Simulation summary

According to PBEsol, the (110) VKCl$_{6}$ surface [F$\bar{4}$3m] (6.8 Å thick layer) has an electron affinity of 6.2 eV.
At the TASK level, the (010) Cd$_{2}$BeSeTe$_{2}$ surface [Imm2] (8.5 Å thick layer) shows an electron affinity of 2.8 eV.
At the rVV10 level, a sheet of USeO5 [P21/m] (1 layer) shows an electron affinity of 5.3 eV.
According to HSE06, the (100) surface of Cd2SnSiP4 [I-4] (5.8 Å film) has an electron affinity of 3.6 eV.
At the r²SCAN+D3(BJ) level, the (11$\bar{2}$0) Zn$_{2}$BeSe$_{2}$Te surface [P3m1] (8.0 Å thick layer) shows an electron affinity of 3.2 eV.
According to PBEsol, vanadium replacing Nb in a sheet of NbOBr$_{2}$ (1 of 8 replaced) has an electron affinity of 4.9 eV.
According to MS0, the (100) La$_{2}$SrS$_{2}$F$_{4}$ surface [I4/mmm] (8.0 Å thick layer) has an electron affinity of 2.2 eV.
At the HISS level, neutral antisite Sn on the Zn sublattice in a sheet of ZnSnSeTe (36-atom supercell) (remark: doubtful) shows an electron affinity of 4.6 eV.
At the PBEsol level, Te replacing Se (site 1 of 6) in a sheet of Mo$_{4}$WS$_{4}$Se$_{6}$ (1 of 12 replaced) (remark: doubtful) shows an electron affinity of 4.0 eV.
At the PBEsol level, the (100) ZrS$_{2}$ surface [P2$_{1}$/m] (19.2 Å thick layer) shows an electron affinity of 5.1 eV.
At the HSE06 level, the (100) SnIn$_{4}$Te$_{5}$ surface [I4/mmm] (4.4 Å thick layer) shows an electron affinity of 4.2 eV.
At the r2SCAN level, the (100) MgSbSe$_{2}$Br surface [C2/m] (13.0 Å thick layer) shows an electron affinity of 4.4 eV.